Calculated properties

Compound	Space group	Functional	Result	experiment
Bi1 Br1 Te1	P3m1, No. 156	r2SCAN+rVV10	density 6.57 g/cm³; energy above competing phases -38 meV/atom; cohesive energy 2.73 eV/atom	density = 6.65 g/cm³
O2 Sb1 Y2	P-3m1, No. 164	r2SCAN+rVV10	density 5.85 g/cm³; energy above competing phases 74 meV/atom; cohesive energy 6.38 eV/atom; states at Fermi level 0.25 per eV per atom	-
As1 Ni1 Sc1	P63mc, No. 186	r2SCAN+rVV10	density 6.47 g/cm³; cohesive energy 5.14 eV/atom; states at Fermi level 0.087 per eV per atom	-
La2LuAl	Cmcm	r2SCAN	density 6.91 g/cm³; energy above competing phases 48 meV/atom; cohesive energy 4.15 eV/atom; states at Fermi level 1.07 per eV per atom	-
Mg2PdAg	Fm-3m	PBE	density 6.31 g/cm³; energy above competing phases 7 meV/atom; cohesive energy 2.79 eV/atom; states at Fermi level 0.33 per eV per atom	-
AcSbTe3S	P4/nmm	r2SCAN+rVV10	density 7.05 g/cm³; energy above competing phases 55 meV/atom; cohesive energy 3.88 eV/atom; states at Fermi level 0.26 per eV per atom	-
Ce1 Rh1 Sn1	P-62m, No. 189	r2SCAN	density 9.13 g/cm³; energy above competing phases -78 meV/atom; cohesive energy 5.15 eV/atom; states at Fermi level 1.43 per eV per atom	-
H2 K1 P1 S4	Fdd2, No. 43	r2SCAN+rVV10	density 1.89 g/cm³; cohesive energy 3.22 eV/atom	-
La4 Mg1	I4/m, No. 87	r2SCAN	density 5.63 g/cm³; energy above competing phases 22 meV/atom; states at Fermi level 1.22 per eV per atom	-
NaTl2AlF6	Fm-3m	r2SCAN+rVV10	density 6.78 g/cm³; energy above competing phases -36 meV/atom; cohesive energy 4.51 eV/atom	-
CuC4N3	Pmn21	r2SCAN+D4	density 2.16 g/cm³; energy above competing phases 483 meV/atom	-
FeSi-type ZrSb	-	r2SCAN	density 7.75 g/cm³; energy above competing phases 9 meV/atom; cohesive energy 4.92 eV/atom; states at Fermi level 0.44 per eV per atom	-
BaCoP2	Cmcm	r2SCAN	density 4.85 g/cm³; energy above competing phases 97 meV/atom; cohesive energy 4.21 eV/atom; states at Fermi level 0.06 per eV per atom	-
Ge1 O4 Po1	P2/c, No. 13	r2SCAN	density 8.23 g/cm³; cohesive energy 4.29 eV/atom	-
O4 P1 Tl3	P63, No. 173	r2SCAN	density 7.34 g/cm³; energy above competing phases -190 meV/atom; cohesive energy 4.31 eV/atom	-
ScCrS3	C2	r2SCAN	density 3.34 g/cm³; cohesive energy 4.82 eV/atom	-
Cl2 Pd1	C2/c, No. 15	r2SCAN+rVV10	density 4.28 g/cm³; energy above competing phases 31 meV/atom; cohesive energy 3.04 eV/atom	Cl2 Pd1 (orthorhombic, Pnnm): density = 4 g/cm³ (291 K); Cl2 Pd1 (phase not stated): cohesive energy = 2.83 eV per atom (heats of formation)
Al1 F4 Na1	P21/c, No. 14	r2SCAN	density 3.06 g/cm³; energy above competing phases 11 meV/atom; cohesive energy 4.97 eV/atom	-
Cl1 Cs1 F1 I1	P21/m, No. 11	r2SCAN	density 3.39 g/cm³; cohesive energy 2.67 eV/atom	-
Ca2 Cd1 Mg3	P63/mmc, No. 194	r2SCAN	density 2.73 g/cm³; energy above competing phases -13 meV/atom; cohesive energy 1.95 eV/atom; states at Fermi level 0.54 per eV per atom	-
Ca1 Mg2 Sb2	P-3m1, No. 164	r2SCAN+rVV10	density 3.92 g/cm³; energy above competing phases -102 meV/atom; cohesive energy 3.17 eV/atom	density = 3.95 g/cm³ (Al2CaSi2 type, direct density measurement)
C6 F6 Na4 O12 Sn4	P-1, No. 2	r2SCAN	density 3.55 g/cm³; energy above competing phases 114 meV/atom; cohesive energy 4.99 eV/atom	-
Ge1 Ir2 Li1	Fm-3m, No. 225	r2SCAN	density 15.11 g/cm³; energy above competing phases -48 meV/atom; cohesive energy 5.36 eV/atom; states at Fermi level 0.21 per eV per atom	-
F2 Mo1 O2	R3, No. 146	r2SCAN	density 3.33 g/cm³; energy above competing phases 47 meV/atom; cohesive energy 4.99 eV/atom	F2 Mo1 O2 (phase not stated): density = 3.5 g/cm³
Au1 C1 Hf2	P63/mmc, No. 194	PBEsol	density 14.69 g/cm³; states at Fermi level 0.76 per eV per atom	-
Ca2 Sb1 Te4 Tl1	Cmmm, No. 65	rev-vdW-DF2	density 5.78 g/cm³; energy above competing phases 20 meV/atom	-
Re2 W1 Zr1	Fm-3m, No. 225	r2SCAN	density 16.42 g/cm³; energy above competing phases 102 meV/atom; cohesive energy 7.39 eV/atom; states at Fermi level 0.22 per eV per atom	-
Br1 I3 Te1	Immm, No. 71	optB86b-vdW	density 5.11 g/cm³; energy above competing phases 71 meV/atom	-
B4 Mo1 Th1	Cmmm, No. 65	r2SCAN	density 9.02 g/cm³; energy above competing phases -21 meV/atom; cohesive energy 6.64 eV/atom; states at Fermi level 0.32 per eV per atom	density = 9.05 g/cm³ (X-ray density, X-ray diffraction)
InNb2HTe4	R3m	PBE	density 6.60 g/cm³; energy above competing phases 6 meV/atom; cohesive energy 3.91 eV/atom; states at Fermi level 0.38 per eV per atom	-
Be1 Cu2 Pt2 Si1	P4/mmm, No. 123	r2SCAN	density 12.31 g/cm³; energy above competing phases 247 meV/atom; cohesive energy 4.85 eV/atom; states at Fermi level 0.31 per eV per atom	-
B1 Na1 O2	R-3c, No. 167	r2SCAN	density 2.54 g/cm³; cohesive energy 5.67 eV/atom	density = 2.46 g/cm³ (298 K)